Formula  Space group  Case  Theory  Remark  Result
NH2/H-terminated Si(100)-(2×1) (one of each per dimer, all NH2 on the same side of the dimer row)  -  band of the torsion of CH3 bonded to C (mixed with the motion of the slab's own bonds; one mode per cell) at the reacting site after the step N-H* + Hf(NEtMe)4 → N-Hf(NEtMe)3* + HNEtMe, supercell cross-section 1.2 nm²  DFT (PBEsol)  the product may have lower forms; less sure, as it couples to atoms that were held  vibrational frequency in the harmonic approximation 292 1/cm
siloxane-reconstructed bare α-quartz SiO2(0001) after addition of HF at 7.0 nm⁻²  -  recoil ejection of H2O from the surface, centre-of-mass kick of 0.8502 eV on H2O away from the surface along its normal, not covalently bonded, O lying 0.60 Å below the highest atom, 1.44 nm² cell, 0 K, single run  r2SCAN molecular dynamics  may be off, as the trajectory didn't conserve energy well  force pulling the H2O fragment back toward the surface at 17.8 fs 0.36 eV/Å; force pulling the H2O fragment back toward the surface at 37.3 fs 0.37 eV/Å; force pulling the H2O fragment back toward the surface at 59.8 fs 0.25 eV/Å; force pulling the H2O fragment back toward the surface at 85.3 fs 0.13 eV/Å
monoclinic hafnium dioxide  P21/c  N-Ta pair (N_O–Ta_Hf), charge -1, spin 1/2, on the O site with 4 Hf at a mean 2.20 Å, about C1 symmetry, nucleus: Hf with 7 O at 2.05 to 2.24 Å, 3.44 Å from the atom with the most spin  hybrid DFT (HSE06)  -  site spin magnetisation (Voronoi-cell integration) 0.009 electrons; s-orbital spin population in the atom's PAW sphere 0.001 electrons; d-orbital spin population in the atom's PAW sphere 0.008 electrons
gas-phase dissociative electron attachment e⁻ + GaMe2(hmds) → GaMe(hmds) + CH3⁻  -  hmds: bis(trimethylsilyl)amido  r2SCAN-D4//ωB97X-D3(BJ)  not checked against measurements  thermodynamic threshold (T = 0 K) 3.08 eV
bare Mo(110)  -  band of the antisymmetric deformation of CH3 bonded to C (4 modes per cell) at the reacting site after the step AlMe2(OiPr) → AlMe(OiPr)* + Me*, 1.1 nm² cell  DFT (PBEsol)  such values missed their lab check in r2SCAN+rVV10; the product may have lower forms  intensity-weighted harmonic frequency ΣI_iω_i/ΣI_i 1404 1/cm
ordinary near-interfacial Ge-Ge bond in atomistic model 2 of GeO2 on a Ge(001) substrate  -  0.0 Å into the Ge from interface 1, total charge +1, reaction: Ge-H-Ge → Ge-Ge + H on a nearby anion  DFT (r2SCAN)  one path at one site in one model; not checked against measurements  Ea (forward) 1.30 eV
OH-covered (0001) face of α-Al2O3 bearing 15.3 bridging OH groups per square nanometre  -  ordered monolayer of the aminosilane C15H36N2Si (O-H* + R-SiMe2(NMe2) → O-SiMe2R* + HNMe2, R = 11-aminoundecyl)  BEEF-vdW on rev-vdW-DF2 geometries  this kind of calculation missed its lab check  surface coverage that minimizes the energy per molecule (out of 2.04, 2.56 and 3.41) 2.04 molecules/nm²
W-O bond breaking by F⁻(aq) in WO3 modeled as a WO2(OH)-OWO2OH cluster  -  4 additional explicit water molecules, 1 M etchant, pathway in which the metal first binds the incoming group  ωB97M-V/SMD//B3LYP-D4  this method missed its lab check; the metal has fewer neighbors than in many solids, so may react far more easily than its film; the metal may hold too few waters; ωB97M-V's barriers on metals are below measured ones; forms with a further bridge, which can be much lower, were left out  free energy of activation ΔG_act (25 °C, max. rise from reactants or any prior minimum) 42.3 kJ/mol; log10 of the Eyring rate constant per bond (s⁻¹) at 25 °C and 1 M etchant 5.4
hydroxylated wurtzite ZnO(0001), with 5.6 bridging OH per nm²  -  reaction O-Sn(iPr)(NMe2)2* + H2O → O-Sn(iPr)(NMe2)(OH)* + HNMe2 (co-reactant's ligand exchange; following O-H* + Sn(iPr)(NMe2)3 → O-Sn(iPr)(NMe2)2* + HNMe2; the grafted Sn is bonded to one O and one OH of the surface), 1.08 nm² cell  transition-state theory on r2SCAN+rVV10  this method missed its lab check on barriers; a higher saddle may lie on the way; a lower path may exist; the barrier may be largely the molecule's release from another site; the polar slab has an unscreened field  log10(rate/s⁻¹) per free site from the gas at 1 Torr, 300 °C 2.5; log10(rate/s⁻¹) per free site from the gas at 1 Torr, 400 °C 2.4; log10 of the rate constant in s⁻¹ from the adsorbed state at 100 °C -0.8; log10 of the rate constant in s⁻¹ from the adsorbed state at 200 °C 2.3; log10 of the rate constant in s⁻¹ from the adsorbed state at 300 °C 4.3; log10 of the rate constant in s⁻¹ from the adsorbed state at 400 °C 5.7
HfO2 (polar orthorhombic, No. 29) doped with Al and Nb on 6.25% and 6.25% of the cation sites respectively  -  epitaxial constraint: polar phase (001), biaxial strain 0%, orientation of lowest energy for this phase, 1 SQS, Hf28Al2Nb2O64  r2SCAN+rVV10  -  mean qB(Al) 2.60 e; mean qB(Hf) 2.73 e; mean qB(Nb) 2.88 e; mean qB(O) -1.36 e
β-gallia  -  In-vacancy pair (In_Ga–V_Ga), charge -2, spin 1/2, on the Ga site with 4 O at a mean 1.84 Å and the Ga site with 6 O at a mean 2.00 Å, about Cs symmetry, nucleus: Ga with 4 O at 1.83 to 1.87 Å, 4.29 Å from the atom with the most spin  hybrid DFT (HSE06)  the isotropic part lacks core polarization  Fermi contact term for ⁶⁹Ga -4.15 MHz; b(⁶⁹Ga) (axial hf term, A∥ = a + 2b) 0.37 MHz
wurtzite ZnO with Y on 12.5% of the cation sites and compensating vacancies on 6.25% of the cation sites  -  stress-free, one quasi-random Zn39Y6O48 cell  DFT (PBEsol)  not checked against measurements  ε⊥(0) relative to c at fixed strain 12.35; ε33^S (static) 11.91
an O vacancy in amorphous In2O3  -  180-atom sample no. 4  HISS + transition-state theory with r2SCAN prefactors  a learned potential made the glass; not checked against measurements  Arrhenius Ea of defect diffusivity D, charge +2, 100–400 °C 1.60 eV; log10 of the Arrhenius prefactor of the diffusivity in cm²/s for charge +2 between 100 and 400 °C 0.0
HI on Si-precovered (7.9 nm⁻²), Si-terminated TaSi2(10-12)  -  cell cross-section 1.53 nm^2  r2SCAN+rVV10//rev-vdW-DF2  the same calculation in rev-vdW-DF2 missed its lab check on clean surfaces  chemisorption or physisorption energy (negative if bound) -0.37 eV; ΔΔE_ads vs. clean surface (positive = weaker binding) -0.04 eV
an O vacancy with added H near the interface of amorphous HfO2 on amorphous Al2O3  -  0.1 Å into the amorphous Al2O3 from interface 1  hybrid DFT (HSE06)  one site in one model; a metastable level; the passivant doesn't stay bonded at the defect; a nearby site is lower; a lower state of another sort isn't counted; includes a wider rearrangement of the stack; this method missed its lab check  +2/+1 CTL referenced to the VBM of amorphous HfO2 2.00 eV
amorphous In-Zn-O with In:Zn = 2:1  -  O atom (of a hydroxyl; neighbours Zn at 2.02 Å (which has 4 O), Zn at 2.13 Å (5 O), In at 2.24 Å (6 O); H at 0.982 Å; 0.98 Å from the defect) at interstitial H (charge +1; as a hydroxyl; nearest metals Zn at 2.3 Å, In at 2.6 Å, In at 2.6 Å, Zn at 2.6 Å and In at 2.9 Å)  r2SCAN with half a core hole  such values missed their lab check; a learned potential made the glass  change in oxygen K-edge X-ray absorption onset energy from that of the same atom without the defect 2.59 eV; shift of the intensity-weighted mean energy of the O K-edge absorption vs. the same atom with the defect absent 1.48 eV
bare Rh(111) surface  -  I atom (bonded to 3 Rh of the surface) of reacted HI (split into I (on Rh) and H (on Rh)), adsorbed at a surface density of 1.01 × 10¹⁴ per cm²  r2SCAN ΔSCF on r2SCAN+rVV10 geometries  not checked against measurements; other products may be lower  I 3d5/2 BE shift (after adding the work function of the surface without adsorbates, reference: I attached to H in HI vapor) -2.71 eV; I 3d5/2 BE shift, initial-state part (adsorbate-free surface WF added, reference: I bonded to H in gas-phase HI) 1.34 eV; I 3d5/2 BE shift due to final-state effects, referenced to I bound to H in HI vapor (WF of the adsorbate-free surface added to the BE) -4.05 eV
ruthenium monosilicide (RuSi)  Pm-3m  I diffusing interstitially, highest transition state on the 3D diffusion pathway, I neighbors Si ×6 and Ru ×6, host Si moved off-lattice, with I dislodging one Si and taking its place in the equilibrium geometry  DFT (r2SCAN)  rough, from a coarse k-mesh  trace of the relaxation volume tensor 41.1 Å^3
wurtzite GaN  P63mc  P on N's site next to interstitial H, net spin 1 μB at charge 0 and 0 μB at charge -1, in a metastable form at charge 0  hybrid DFT (HSE06)  one charge is never the lowest (negative U); such values missed their lab check  full width at half maximum of the emission band at 0 K for hole capture at charge -1 0.37 eV
surface reaction CH3CHCCHCCHCH_ads → CH3CCCHCCHCH_ads + H_ads on CoSi2(110), Co/Si termination  -  -  r2SCAN+rVV10//rev-vdW-DF2  not checked against measurements  energy change of the surface reaction, each species adsorbed on its own 0.75 eV
otherwise clean germanium (001)-(2×1) surface  -  reaction NH* → N* + H* (decomposition of an adsorbed fragment; the group's H moves to a surface Ge atom that is two bonds from its site) bridging the two atoms of one dimer (Ge and Ge), periodic surface cell, 2.56 nm²  rev-vdW-DF2//r2SCAN+rVV10  not checked against measurements; a state with two lone dangling bonds may have a lower, spin-polarized form; its electronic state is in doubt; other bonds change too; the surface rearranged as it relaxed  reaction energy ΔE 0.67 eV
amorphous 5:1:3 indium-gallium-zinc oxide  -  O atom (bonded to 2 In, 1 Ga and 1 Zn; to 1 In, 1 Ga and 1 Zn without the defect; 3.07 Å from the defect) at an O vacancy (charge +2; the missing O was bonded to 2 In and 2 Zn; nearest metals Zn at 1.8 Å, Zn at 2.0 Å, In at 2.4 Å, In at 2.4 Å and Ga at 3.1 Å)  DFT (r2SCAN)  such values missed their lab check; a learned potential made the glass; includes a lasting rearrangement of the glass  nuclear quadrupole coupling constant C_Q of ¹⁷O 3.28 MHz; EFG asymmetry parameter η 0.79
rocksalt zirconium mononitride  Fm-3m  diffusion of Zr-site Cu via Zr vacancies, path: the lowest for long-range travel  RPBE  not checked against measurements  diffusion energy barrier 2.92 eV; migration volume (positive if pressure raises the barrier) 2.7 Å^3; strain derivative of the migration barrier for biaxial strain in the (001) plane (tensile positive), minimum over orientations -96 meV/%; dE_m/dε for in-plane biaxial strain, (001) plane (ε > 0 in tension, max. over orientations) -40 meV/%; min. dE_m/dε over orientations (uniaxial stress ∥ [100], tensile ε > 0) -43 meV/%; upper limit over orientations of the slope of hopping barrier versus tensile strain, uniaxial loading along [100] 3 meV/%
molybdenum monocarbide (MoC)  P-6m2  Ag-on-C substitution, chemical-potential range limited by precipitation of the pure elements or by vacancies forming spontaneously, without other compounds as competing phases  RPBE on r2SCAN geometries  not checked against measurements  solution energy of Ag under Mo-rich conditions, relative to bulk Ag 8.33 eV; solution energy of Ag under C-rich conditions, relative to bulk Ag 8.70 eV